DFT results

We ran LAK on r²SCAN geometries on an O atom (bonded to 1 In and 2 Ga; 3.38 Å from the defect) at an O vacancy (charge +2; the missing O was bonded to 1 In and 2 Ga; nearest metals Ga at 1.8 Å, In at 2.1 Å, Ga at 2.6 Å, Ga at 3.2 Å and In at 3.3 Å) in amorphous In-Ga oxide (In:Ga = 1:2) (remark: such values missed their lab check; a learned potential made the glass; includes a lasting rearrangement of the glass) and found that its quadrupole coupling C_Q of ¹⁷O is 4.98 MHz. We ran HSE06 on r²SCAN geometries on an O atom (bonded to 1 In, 1 Ga and 1 Zn at 1.83 to 2.09 Å) in non-crystalline In–Ga–Zn oxide with [In]:[Ga]:[Zn] = 1:4:1 (quenched structure 5, no defects) (remark: such values missed their lab check; a learned potential made the glass) and found that its quadrupole coupling C_Q of ¹⁷O is 5.39 MHz. We ran HSE06 on r²SCAN geometries on an O atom (bonded to 3 Ga at 1.83 to 1.92 Å) (the higher in coupling of 2 such) in amorphous Ga2O3 (a-Ga2O3) (quenched structure 5, no defects) (remark: such values missed their lab check; a learned potential made the glass) and found that its quadrupole coupling C_Q of ¹⁷O is 6.40 MHz. We ran HSE06 on r²SCAN geometries on an O atom (bonded to 2 Ga and 1 Zn; 3.33 Å from the defect) at an O vacancy (charge +2; the missing O was bonded to 3 Ga and 1 Zn; nearest metals Zn at 2.3 Å, Ga at 2.4 Å, Ga at 2.5 Å, Ga at 2.6 Å and Ga at 3.2 Å) in amorphous gallium-zinc oxide (5:1 Ga:Zn) (remark: such values missed their lab check; a learned potential made the glass; includes a lasting rearrangement of the glass) and found that its quadrupole coupling C_Q of ¹⁷O is 5.64 MHz. When an O atom (bonded to 2 Ga and 1 Zn; 3.42 Å from the defect) at interstitial H (charge +1; as a hydroxyl; nearest metals Ga at 2.4 Å, Zn at 2.5 Å, Zn at 2.6 Å, Ga at 2.7 Å and Ga at 3.0 Å) in amorphous gallium-zinc oxide (2:1 Ga:Zn) is calculated with LAK on r²SCAN geometries (remark: such values missed their lab check; a learned potential made the glass; includes a lasting rearrangement of the glass), the quadrupole coupling C_Q of ¹⁷O is 5.55 MHz. When an O atom (bonded to 4 In; 3.89 Å from the defect) at an O vacancy holding one H (charge +1; as H on metal; the missing O was bonded to 4 In; nearest metals In at 1.9 Å, In at 2.2 Å, In at 2.2 Å, In at 2.7 Å and In at 3.4 Å) in amorphous In2O3 (a-In2O3) is calculated with DFT (r2SCAN) (remark: such values missed their lab check; a learned potential made the glass), the quadrupole coupling C_Q of ¹⁷O is -2.64 MHz and the field-gradient asymmetry η is 0.47. We ran DFT (r2SCAN) on an O atom (bonded to 2 In and 2 Ga; 3.68 Å from the defect) at an O vacancy with one H 2.9 Å away (charge -1; as H on metal; the missing O was bonded to 3 In and 1 Zn; the metals nearest to the vacant site are In at 1.9 Å, In at 2.1 Å, Zn at 2.2 Å, In at 2.2 Å and In at 3.6 Å) in non-crystalline In–Ga–Zn oxide with [In]:[Ga]:[Zn] = 4:1:1 (remark: such values missed their lab check; a learned potential made the glass; it may ionize in a larger cell; metals trap two of the electrons, and in HSE06 such forms are almost never as stable as charge +1) and found that its quadrupole coupling C_Q of ¹⁷O is -2.31 MHz and its field-gradient asymmetry η is 0.71. We ran DFT (r2SCAN) on an O atom (of a hydroxyl; neighbours Zn at 1.97 Å (which has 4 O), Zn at 2.19 Å (5 O); H at 0.976 Å; 0.98 Å from the defect) at interstitial H (charge -1; as a hydroxyl; nearest metals Zn at 2.4 Å, Zn at 2.5 Å, Zn at 2.5 Å, Zn at 2.5 Å and In at 3.1 Å) in amorphous indium-zinc oxide (1:2 In:Zn) (remark: such values missed their lab check; a learned potential made the glass; it may ionize in a larger cell; metals trap two of the electrons, and in HSE06 such forms are almost never as stable as charge +1; includes a lasting rearrangement of the glass) and found that its quadrupole coupling C_Q of ¹⁷O is -5.44 MHz and its field-gradient asymmetry η is 0.69. When an O atom (bonded to 2 In and 2 Ga; to 2 In and 1 Ga without the defect; 2.57 Å from the defect) at an O vacancy holding one H (charge -1; as H on metal; the missing O was bonded to 2 In and 2 Ga; nearest metals In at 1.6 Å, In at 2.0 Å, Ga at 2.2 Å, Ga at 3.0 Å and Ga at 3.3 Å) in amorphous In-Ga oxide (In:Ga = 2:1) is calculated with HSE06 on r²SCAN geometries (remark: such values missed their lab check; a learned potential made the glass; it may ionize in a larger cell; metals trap two of the electrons, and in HSE06 such forms are almost never as stable as charge +1; includes a lasting rearrangement of the glass), the quadrupole coupling C_Q of ¹⁷O is 2.89 MHz. When an O atom (bonded to 4 In; 3.57 Å from the defect) at an O vacancy (charge 0; the missing O was bonded to 3 In and 1 Zn; nearest metals In at 2.1 Å, Zn at 2.1 Å, In at 2.1 Å, In at 2.4 Å and In at 3.8 Å) in amorphous In-Zn oxide (In:Zn = 5:1) is calculated with DFT (r2SCAN) (remark: such values missed their lab check; a learned potential made the glass; it may ionize in a larger cell; the sign means little, as η is near 1), the quadrupole coupling C_Q of ¹⁷O is -1.11 MHz and the field-gradient asymmetry η is 0.91. When an O atom (bonded to 1 In, 1 Ga and 1 Zn; 3.23 Å from the defect) at an O vacancy (charge 0; the missing O was bonded to 2 In and 2 Ga; nearest metals Ga at 1.7 Å, Ga at 1.8 Å, In at 2.0 Å, In at 2.4 Å and In at 3.5 Å) in amorphous In-Ga-Zn oxide (In:Ga:Zn = 3:2:1) is calculated with HSE06 on r²SCAN geometries (remark: such values missed their lab check; a learned potential made the glass; includes a lasting rearrangement of the glass), the quadrupole coupling C_Q of ¹⁷O is 4.87 MHz. We ran HSE06 on r²SCAN geometries on an O atom (bonded to 1 Ga and 3 Zn at 1.82 to 2.06 Å) in amorphous In-Ga-Zn oxide (In:Ga:Zn = 5:1:3) (defect-free, quenched sample 6) (remark: such values missed their lab check; a learned potential made the glass; the sign means little, as η is near 1) and found that its quadrupole coupling C_Q of ¹⁷O is 1.74 MHz.